Crystal	Case	Method	log10 k (k in s⁻¹) at 200 °C	log10 k (k in s⁻¹) at 300 °C	log10 k (k in s⁻¹) at 400 °C
inward hopping of H at the Pd (100) facet	1.6 H atoms/nm², from its most stable site up to 2.15 Å deep to that 2.15 to 4.3 Å deep, no tunneling	r2SCAN+rVV10 + harmonic transition-state theory on rescaled rev-vdW-DF2 geometries and vibrations	10.5	10.9	11.3